DFT results

cubic barium titanium oxide, biaxial ε∥ = -3%, (110) plane by GLLB-SC -> theoretical minimum direct band gap 3.560 eV [experiment: unstrained BaTiO3 (Pm-3m): band gap 3.41 eV (thermal gap from high-temperature equilibrium conductivity (above 600 C), conductivity minimum vs PO2)]
InSc4AlSb6 (Cm) by PET-OMAD-S (machine-learned potential) (remark: without LO-TO splitting) -> highest optical phonon frequency at Γ 283 cm-1